Calculated properties

crystal & system & theory & remark & isotropic ¹¹⁵In hyperfine coupling [MHz] & principal ¹¹⁵In hyperfine value (smallest in size) [MHz] & principal ¹¹⁵In hyperfine value (middle in size) [MHz] & principal ¹¹⁵In hyperfine value (largest in size) [MHz] \\
\hline
amorphous InGaZnO4 of low density (4.75 g/cm³) & In atom (neighbours O at 2.03, 2.08, 2.09 and 2.13 Å; nearest metal Zn at 3.26 Å; 5.42 Å from the defect) at an O vacancy holding one H (charge 0; as H on metal; the missing O was bonded to 2 In, 1 Ga and 1 Zn; nearest metals In at 1.9 Å, In at 2.5 Å, Zn at 2.6 Å, Ga at 2.9 Å and Zn at 3.4 Å) & DFT-r2SCAN & not checked against measurements; a learned potential made the glass; it may ionize in a larger cell; this method's Ga and In couplings were 30 to 70% too small in two measured radicals; the isotropic part lacks core polarization; this form is never the stable one in HSE06 & 176 & 175 & 175 & 177 \\